{"compound": "hydroxylated α-cristobalite SiO2(101) with 4.9 single silanols per nm²", "system": "reaction O-Co(C5H5)* + MeOH → O-Co(OMe)* + CpH (co-reactant's ligand exchange; following O-H* + CoCp2 → O-Co(C5H5)* + CpH; the grafted Co is bonded to one O and one OH of the surface), 1.63 nm² simulation cell", "method": "transition-state theory on HSE06-D3(BJ)//r2SCAN+rVV10", "remark": "r2SCAN+rVV10 missed its lab check on barriers; a spin crossing wasn't calculated; its electronic state is in doubt; the products lie above the transition state; the reference surface isn't in its lowest form; the reference surface relaxed to a lower form", "log10 of the rate constant in s⁻¹ from the adsorbed state at 100 °C": 5.6, "log10 of the rate constant in s⁻¹ from the adsorbed state at 200 °C": 7.1, "log10 of the rate constant in s⁻¹ from the adsorbed state at 300 °C": 8.1, "log10 of the rate constant in s⁻¹ from the adsorbed state at 400 °C": 8.8}